First-principles data

We ran DFT (LDA) on bismuth oxide (Bi$_{2}$O$_{3}$) (space group No. 164) and found that its m$_{e}$* is 0.27 m_e.
We ran DFT-PBE on lanarkite (Pb$_{2}$SO$_{5}$) and found that its m$_{e}$* is 0.57 m_e.
We ran DFT-PBEsol on CdMnS$_{2}$ (space group No. 8) and found that its m$_{e}$* is 0.09 m_e.
We ran DFT (r2SCAN) on HfWO$_{5}$ (space group No. 6) (+2.4% [010]/[001] shear strain) and found that its m$_{e}$* is 0.76 m_e.
When CdMgSSe (space group No. 156) (at 4 GPa) is calculated with DFT-PBEsol, the m$_{e}$* is 0.16 m_e.
When nickel phosphorus trisulfide (NiPS$_{3}$) (space group No. 12) is calculated with DFT (LDA) (remark: doubtful: the gap is so narrow that the bands may be inverted), the m$_{e}$* is 1.17 m_e.
When Lu$_{4}$Ti$_{3}$O$_{12}$ (space group No. 148) (-3% biaxial (0001) strain at constant perpendicular cell length) is calculated with mBJ (remark: doubtful), the m$_{e}$* is 2.50 m_e.
When SnSb$_{2}$O$_{6}$ (space group No. 146) (under uniaxial strain of +0.5% in the [11-20] direction) is calculated with PBE+D3(BJ), the m$_{e}$* is 1.31 m_e.